Calculated properties

compound	case	method	remark	E_ads − E_ads(clean surface), positive if weaker [eV]
CH3OH adsorbate on Ru(10-15) precovered with ethylcyclopentadienyl at an areal density of 1.8 nm⁻²	surface cell area 1.69 nm²	rev-vdW-DF2	this method missed its lab check on clean surfaces; the clean surface's cell may differ in width	0.25
H2 adsorbed on Al/Ir-terminated IrAl(110) precovered with 8.8 CH3 per nm²	1.02 nm² cell	RPBE//rev-vdW-DF2	the same calculation in rev-vdW-DF2 missed its lab check on clean surfaces; it may split as it lands	0.00